DFT results

Within HSE06 + spin-orbit coupling, monoclinic Sr2Ca3P4 (No. 14) is found to have a undoped conductivity over relaxation time (900 K) of 0.0021 ×10¹⁸ per Ω m s.